First-principles data

With DFT-r2SCAN, we obtain for monoclinic SbNbO4 (space group P2_1/c) a static εr of 29.5.